1. hcp Co (P63/mmc), (0001) surface, 6.0 Å film: GGA-PBEsol (remark: doubtful) spin-orbit-induced magnetic anisotropy energy (positive for an easy axis) 0.159 meV per atom, E<sub>MCA</sub>/A of the film (> 0 for easy axis) 1.469 mJ/m²
2. monoclinic Cd<sub>2</sub>ZnS<sub>2</sub>Se (#8): r2SCAN meta-GGA computed widest band gap in the vicinity of the Fermi level 1.360 eV, computed energy gap between occupied and unoccupied states 1.360 eV